DFT results

CaAg$_4$Au$_4$ in No. 139
functional: r2SCAN meta-GGA
imaginary dielectric function ε$_2$ (interband only) at 0.5 eV: 68
imaginary dielectric function ε$_2$ (interband only) at 0.75 eV: 36
imaginary dielectric function ε$_2$ (interband only) at 1 eV: 25
imaginary dielectric function ε$_2$ (interband only) at 1.25 eV: 20
imaginary dielectric function ε$_2$ (interband only) at 1.5 eV: 14
imaginary dielectric function ε$_2$ (interband only) at 2 eV: 8.9

Ba$_2$MgPd$_2$ in No. 12
functional: r2SCAN meta-GGA
imaginary dielectric function ε$_2$ (interband only) at 3 eV: 9.6
imaginary dielectric function ε$_2$ (interband only) at 5 eV: 3.1

Mg3TaIr4 in P4/mmm
functional: r2SCAN meta-GGA
imaginary dielectric function ε$_2$ (interband only) at 3 eV: 15
imaginary dielectric function ε$_2$ (interband only) at 5 eV: 9.6

Cu$_3$Ag$_2$Al$_2$ in No. 12
functional: r2SCAN meta-GGA
imaginary dielectric function ε$_2$ (interband only) at 0.5 eV: 71
imaginary dielectric function ε$_2$ (interband only) at 0.75 eV: 28
imaginary dielectric function ε$_2$ (interband only) at 1 eV: 21
imaginary dielectric function ε$_2$ (interband only) at 1.25 eV: 10
imaginary dielectric function ε$_2$ (interband only) at 1.5 eV: 11
imaginary dielectric function ε$_2$ (interband only) at 2 eV: 11

Ti3Ni3Pd in P63/m
functional: r2SCAN meta-GGA
imaginary dielectric function ε$_2$ (interband only) at 3 eV: 21
imaginary dielectric function ε$_2$ (interband only) at 5 eV: 9.9

LaNi$_6$Ga$_4$ in No. 187
functional: r2SCAN meta-GGA
imaginary dielectric function ε$_2$ (interband only) at 0.5 eV: 69
imaginary dielectric function ε$_2$ (interband only) at 0.75 eV: 48
imaginary dielectric function ε$_2$ (interband only) at 1 eV: 44
imaginary dielectric function ε$_2$ (interband only) at 1.25 eV: 33
imaginary dielectric function ε$_2$ (interband only) at 1.5 eV: 25
imaginary dielectric function ε$_2$ (interband only) at 2 eV: 18

Ti$_5$Mn$_4$Ga in No. 123
functional: r2SCAN meta-GGA
imaginary dielectric function ε$_2$ (interband only) at 3 eV: 24
imaginary dielectric function ε$_2$ (interband only) at 5 eV: 9.8

HfTi2Si2 in P4/mbm
functional: r2SCAN meta-GGA
imaginary dielectric function ε$_2$ (interband only) at 0.5 eV: 42
imaginary dielectric function ε$_2$ (interband only) at 0.75 eV: 35
imaginary dielectric function ε$_2$ (interband only) at 1 eV: 25
imaginary dielectric function ε$_2$ (interband only) at 1.25 eV: 23
imaginary dielectric function ε$_2$ (interband only) at 1.5 eV: 21
imaginary dielectric function ε$_2$ (interband only) at 2 eV: 19

Nb$_5$Cu in No. 123
functional: r2SCAN meta-GGA
imaginary dielectric function ε$_2$ (interband only) at 0.5 eV: 117
imaginary dielectric function ε$_2$ (interband only) at 0.75 eV: 73
imaginary dielectric function ε$_2$ (interband only) at 1 eV: 53
imaginary dielectric function ε$_2$ (interband only) at 1.25 eV: 39
imaginary dielectric function ε$_2$ (interband only) at 1.5 eV: 31
imaginary dielectric function ε$_2$ (interband only) at 2 eV: 23

Ca$_2$Mg$_3$Pd$_4$ in No. 64
functional: r2SCAN meta-GGA
imaginary dielectric function ε$_2$ (interband only) at 0.5 eV: 132
imaginary dielectric function ε$_2$ (interband only) at 0.75 eV: 65
imaginary dielectric function ε$_2$ (interband only) at 1 eV: 34
imaginary dielectric function ε$_2$ (interband only) at 1.25 eV: 25
imaginary dielectric function ε$_2$ (interband only) at 1.5 eV: 17
imaginary dielectric function ε$_2$ (interband only) at 2 eV: 10

TaNbAu in No. 11
functional: r2SCAN meta-GGA
imaginary dielectric function ε$_2$ (interband only) at 3 eV: 16
imaginary dielectric function ε$_2$ (interband only) at 5 eV: 12

Y$_8$As$_3$PTe$_4$ in No. 166
functional: r2SCAN+rVV10
imaginary dielectric function ε$_2$ (interband only) at 3 eV: 7.2
imaginary dielectric function ε$_2$ (interband only) at 5 eV: 10